Calculated properties

When the step in which adsorbed BH₃ and adsorbed F react to give adsorbed BH₂ and adsorbed HF on Ru(0001) is calculated with optB88-vdW//rev-vdW-DF2 (remark: not checked against measurements), the reaction energy E_rxn, non-interacting separate adsorbates is 0.90 eV.
We ran r²SCAN+rVV10//rev-vdW-DF2 on BHBr* → BBr* + H* on Mo(110) (remark: not checked against measurements) and found that its reaction energy E_rxn, non-interacting separate adsorbates is -0.12 eV.
When the reaction O-H* + Hf(NEtMe)4 → O-Hf(NEtMe)3* + HNEtMe (Hf(NEtMe)4 = tetrakis(ethylmethylamido)hafnium) at a full inhibitor layer of trimethoxy(propyl)silane (bound by Si(nPr)(OMe)3 + H* → SiC5H13O2* + CH4O; 2.8 per nm²), less one molecule per cell, on amorphous SiO₂ with 4.1×10¹⁴ OH/cm² (1.45 nm² cell) is calculated with rev-vdW-DF2//r²SCAN+rVV10 (remark: not checked against measurements; one patch of a glass that a learned potential made; the slab has a lower form), the reaction energy to the adsorbed products, relative to the separated reactants is -1.09 eV and the E(separated products) − E(separated reactants) is -0.49 eV.